N vacancy with added S near the Al2O3/GaN(0001) interface, 1.5 Å from the Al2O3/Ga-face GaN(0001) interface (interface 1), on the GaN side | r²SCAN (remark: one site in one model; the defect moves or rebonds away from this site; includes a wider rearrangement of the stack; a lower state of another sort isn't counted; not checked against measurements) | binding energy (positive if bound) relative to a free S atom (Fermi level at the VBM of GaN): 2.62 eV
HfO2(-111) (monoclinic, clean surface), C atom (in C9H24HfN3; bonded to 3 H and N; C-N 1.46 Å) of the adsorbed product of the step Hf(NEtMe)4 → Hf(NEtMe)3* + NEtMe*, adsorbate coverage of 0.76 per nm² | HSE06 ΔSCF on r2SCAN+rVV10 geometries (remark: not checked against measurements; the product may have lower forms) | core-level C 1s binding-energy shift (relative to C bonded to 3 H and N in gaseous Hf(NEtMe)4, a mean over 4 such atoms): -0.35 eV
rhombohedral antimony telluride (space group R-3m, rhombohedral), Ba(Sb) defect | DD-RSH-CAM (remark: this method missed its lab check) | highest stable charge: 0.00 e | lowest stable charge: -1 e
the reaction Mo((CH3)3CN)2(N(CH3)2)2* → Mo(CH3C(CH2)(CH3)N)((CH3)3CN)(N(CH3)2)2* + H* on Si-terminated tetragonal MoSi2(112) precovered with 4.8 H per nm², 1.65 nm² cell | harmonic transition-state theory on RPBE//rev-vdW-DF2 (remark: may be too fast, as any rise to the separated fragments isn't counted; the reactant is unbound in this method, so this means little) | log10 of the forward rate constant in s⁻¹ (200 °C): -5.8 | log10 of the forward rate constant in s⁻¹ (300 °C): -2.5 | log10 of the forward rate constant in s⁻¹ (400 °C): -0.2
gas-phase protolysis RuCp2 + PH3 → Ru(PH2)Cp + CpH | transition-state theory with Eckart tunneling on PBE0-D3(BJ)//ωB97X-D3(BJ) (remark: the same calculation in ωB97M-V missed its lab check on rates; another path may be far faster) | log10 of the rate constant in cm³ molecule⁻¹ s⁻¹ (100 °C, high-pressure limit): -40.6 | log10 of the rate constant in cm³ molecule⁻¹ s⁻¹ (200 °C, high-pressure limit): -33.3 | log10 of the rate constant in cm³ molecule⁻¹ s⁻¹ (300 °C, high-pressure limit): -28.7 | log10 of the rate constant in cm³ molecule⁻¹ s⁻¹ (400 °C, high-pressure limit): -25.9
Si-C bond-breaking step in wet etching of low-k OSG (modeled by the Si(CH3)(OH)2-CH3 cluster) by aqueous F⁻, microsolvated by 3 extra waters, 1 mol/L etchant, associative route | PBE0-D3(BJ)/SMD//B3LYP-D4 (remark: this method missed its lab check; the change with temperature is unreliable) | log10 of the Eyring rate per bond in s⁻¹ (80 °C, 1 mol/L of etchant): -13.3
c-silicon, C(i)–Sb(Si), ground-state structure at each charge state q | HSE | change in formation energy at a hydrostatic volume change of -1.5% (charge +1, Fermi level at the valence band top): 190 meV | change in formation energy at a hydrostatic volume change of +1.5% (charge +1, Fermi level at the valence band top): -185 meV | change in formation energy at -2% biaxial strain in the (001) plane in the most favourable orientation (charge +1, Fermi level at the valence band top): 53 meV | change in formation energy at +2% biaxial strain in the (001) plane in the most favourable orientation (charge +1, Fermi level at the valence band top): -376 meV | change in formation energy at -1% strain under uniaxial stress along [110] in the most favourable orientation (charge +1, Fermi level at the valence band top): 23 meV | change in formation energy at +1% strain under uniaxial stress along [110] in the most favourable orientation (charge +1, Fermi level at the valence band top): -92 meV
Ta2C (tantalum hemicarbide) (space group P-3m1, trigonal), Pt(Ta) defect | r²SCAN | magnetic moment of Pt: 0 μB | relaxation volume: -1.9 Å³ | shortest Pt-C distance: 2.33 Å | shortest Pt-Ta distance: 2.91 Å
dissociation of adsorbed Ni(CH2CHCH2) into Ni(CH2CHCH)* and H* on Al-terminated NiAl(100) | harmonic transition-state theory on optB88-vdW//rev-vdW-DF2 (remark: the same calculation in rev-vdW-DF2 missed its lab check on barriers) | log10 of the forward rate constant in s⁻¹ (200 °C): 5.7 | log10 of the forward rate constant in s⁻¹ (300 °C): 7.0 | log10 of the forward rate constant in s⁻¹ (400 °C): 7.9 | log10 of the backward rate constant in s⁻¹ (300 °C, per site at unit coverages): 4.9
aqueous-phase reaction between Si(CH3)3(NHSiF3) and H3PO4 giving SiF3(OP(O)(OH)2) and Si(CH3)3(NH2), un-ionized molecules at 1 M in pure water, without explicit solvation | DLPNO-CCSD(T)/CBS//B3LYP-D4 plus ωB97M-V/SMD solvation (remark: checked against only a few measurements) | Gibbs energy of reaction at 25 °C: 1.3 kJ/mol
the third transition state in the aqueous oxidation of the Si-Si bond of SiH2(NH2)-SiH3 (a cluster model of silicon-rich nitride) by H2O2, 3 further explicit waters, etchant at 1 mol/L, multistep oxidation; at this point: 2 Si-O bonds form, Si-Si breaks and O-O breaks | ωB97M-V/SMD//B3LYP-D4 (remark: probably too high, as this functional overestimates saddles with a long O-O bond) | Si-Si Wiberg bond order (bond to the leaving group): 0.64 | intrinsic atomic orbital charge on the central Si: 0.95 e | intrinsic atomic orbital charge on the leaving Si: 0.41 e | Si-O Wiberg bond order (forming bond): 0.09
α-alumina (space group R-3c, rhombohedral), O(i)–Y(Al), charge +2, spin 1, about C1 symmetry, nucleus: O with 3 Al at 1.88 to 2.00 Å and 1 O at 2.16 Å, with the most spin | PBEsol on HSE06 geometries | isotropic ¹⁷O hyperfine coupling a: -14.3 MHz | axial ¹⁷O hyperfine coupling b (A∥ = a + 2b): -41.9 MHz | quadrupole coupling eQVzz/h of ¹⁷O: -7.73 MHz | net spin on the atom (in its Voronoi cell): 0.523 electrons
a-InGaZnO (In:Ga:Zn = 1:2:1), H atom (neighbours Ga at 1.66 Å (which has 4 O), Zn at 1.78 Å (3 O); nearest O at 2.89 and 2.92 Å) at an O vacancy holding one H (charge +1; as H on metal; the missing O was bonded to 1 In, 1 Ga and 1 Zn; nearest metals Zn at 2.0 Å, Ga at 2.0 Å, In at 2.9 Å, Ga at 3.1 Å and Ga at 3.2 Å) | r²SCAN (remark: such values missed their lab check, which had only other elements; a learned potential made the glass) | quadrupole coupling C_Q of ²H: 0.066 MHz | field-gradient asymmetry η: 0.27
ordered Hf0.5Zr0.5O2 (space group Pc, monoclinic), V(O)–Mg(Hf), O site, 2 Hf + 1 Zr neighbours at a mean 2.11 Å, net moment 1 μB at charge -1 and 0 μB at charge -2, metastable form at charge -2 | HISS (remark: the host also self-traps holes; such values missed their lab check) | vertical emission energy if radiative (hole capture at charge -2): 4.44 eV | vertical photoionization energy (hole release from charge -1): 6.42 eV
gaseous GeH2(NH3), name: amminedihydridogermanium | binary-encounter-Bethe (BEB) theory on Hartree-Fock orbitals with an ωB97M-V threshold (remark: this method missed its lab check) | peak total electron-impact ionization cross section: 8.33 Å²
wurtzite cadmium sulfide (space group P63mc, hexagonal), Rh(Cd) defect, best-case growth conditions for incorporation, μ_Rh = -0.24 eV and μ_Cd = -0.64 eV with the elemental standard states as zero | r2SCAN+rVV10 with HSE06 band edges (remark: the defect may not keep this charge in a larger cell; an unsure finite-size correction; not checked against measurements) | formation energy with Fermi level at valence band top (charge +3): 1.24 eV
amorphous ternary oxide containing indium and gallium in a mole ratio of 2 to 1, O atom (neighbours In at 2.09 Å (which has 5 O), In at 2.10 Å (5 O), In at 2.23 Å (6 O); 2.7 Å from the defect) at an O vacancy holding one H (charge +1; as H on metal; the missing O was bonded to 2 In and 1 Ga; nearest metals Ga at 2.0 Å, In at 2.1 Å, In at 2.2 Å, In at 3.4 Å and In at 3.6 Å) | r²SCAN (remark: such values missed their lab check; a learned potential made the glass; includes a lasting rearrangement of the glass) | quadrupole coupling C_Q of ¹⁷O: 5.26 MHz | field-gradient asymmetry η: 0.74
wurtzite ZnO alloyed with Be at 8.33% of the cation sites, (0001) film with ε_xx = ε_yy = +3% in the film plane, one Zn44Be4O48 SQS supercell, all dipoles reversed together via the layered hexagonal structure | r2SCAN+rVV10 | volume per cation site (at the transition state): 21.62 Å³ | c/a ratio (at the transition state): 1.423 | calculated band gap (at the transition state): 1.65 eV
the reaction Ru(EtCp)2* → Ru(EtCp)* + (EtCp)* on Al-terminated RuAl(100) precovered with 4.3 C2H5 per nm², 1.61 nm² cell | harmonic transition-state theory on rev-vdW-DF2 (remark: this method missed its lab check on clean surfaces' barriers; the saddle has no imaginary mode on a rigid slab; DFT didn't follow the whole path; may be too fast, as any rise to the separated fragments isn't counted) | log10 of the forward rate constant in s⁻¹ (200 °C): -15.2 | log10 of the forward rate constant in s⁻¹ (300 °C): -10.3 | log10 of the forward rate constant in s⁻¹ (400 °C): -6.9 | log10 of the reaction probability per collision from the gas (300 °C, if the layer doesn't block it): -23.6
tetragonal strontium titanate (space group I4/mcm, tetragonal), Tc(Ti) defect, charge +1, spin 1, about C1 symmetry, nucleus: O with 1 Tc at 1.89 Å, 1 Ti at 2.09 Å and 2 Sr at 2.70 to 2.72 Å, 1.89 Å from the atom with the most spin, mean of 2 alike | HSE (remark: some of the distortion may be the host's own) | principal ¹⁷O hyperfine value (smallest in size): 4.45 MHz | principal ¹⁷O hyperfine value (middle in size): 8.41 MHz | principal ¹⁷O hyperfine value (largest in size): -17.1 MHz | core-polarization part of the isotropic ¹⁷O hyperfine coupling: 3.93 MHz
electron-induced cleavage of a free Co(CF3)(CO)4 molecule into neutral Co(CO)4, the CF3⁺ fragment ion and 2 outgoing electrons | ωB97M-V//ωB97X-D3(BJ) (remark: not checked against measurements; the double hybrid and the other functionals disagree) | thermochemical threshold energy at 0 K: 11.11 eV
third transition state in the aqueous cleavage of the Si-Si bond of Si(NH2)3-SiH3 (a cluster model of silicon-rich nitride) by water, 3 further explicit waters, in pure water, associative path; at this point: H transfer | B3LYP-D4/C-PCM | Si-Si distance (bond to the leaving group): 4.103 Å | magnitude of the imaginary frequency: 1034 cm-1
reaction cyclo[CCCHCHCHCH]* → CCHCHCHCHC* on Si/Ti-terminated C54-TiSi2(131) (axes a < b < c) | r2SCAN+rVV10//rev-vdW-DF2 (remark: the same calculation in rev-vdW-DF2 missed its lab check; a much lower path may exist) | activation barrier from the adsorbed reactant: 1.74 eV
bare AlN(10-10) surface, surface Al atom (bonded to 3 N, and to F of the adsorbate; 0.1 Å above the adsorbate-free surface's top heavy atom) beside reacted hexafluoroacetylacetone (enol) (split into C5H2F5O2 (on Al and N) and F (on Al)), adsorbate coverage of 1.08 per nm² | HSE06 ΔSCF on r2SCAN+rVV10 geometries (remark: its lab check passed, but had no case like this; its calibration, in a metal, may not carry over; other products may be lower) | core-level Al 2p3/2 binding energy (from the vacuum level of the adsorbate-free surface, calibrated to one measured line): 77.35 eV